Computed values

We ran DD-r2SCAN on Si on C's site next to a vacancy of C in C (Fd-3m) (in its lowest form at each charge) and found that its lowest principal elastic dipole moment at charge -1 and E_F = E_v (positive sign: defect expands the lattice) is -22.3 eV, its elastic dipole tensor, middle principal component, q = -1, E_F at VBM, positive if the defect expands the lattice is 21.6 eV and its P_max(q = -1, E_F = E_VBM), largest eigenvalue of the elastic dipole tensor (positive = expansion) is 27.5 eV.
When one He atom in Si₂₇C₁₈O₄₅H₅₄ supercell representing low-k OSG (SiCOH) with 2 terminal methyls per 3 Si (at one cell's bottleneck, in a ring of 13 Si and 13 O atoms, centred 1.48 Å from the nearest atom of the undisturbed glass, closest contact He to H 2.21 Å) is calculated with transition-state theory on r2SCAN+rVV10 (remark: not checked against measurements; the glass is a bond-switching model; uncertain by an order of magnitude or more; a real film may be far more permeable), the log₁₀ gas permeability in mol·m/(m²·s·Pa), that cell, dilute limit, 25 °C is -15.4, the log₁₀ gas permeability in mol·m/(m²·s·Pa), that cell, dilute limit, 200 °C is -14.3 and the log₁₀ gas permeability in mol·m/(m²·s·Pa), that cell, dilute limit, 400 °C is -13.7.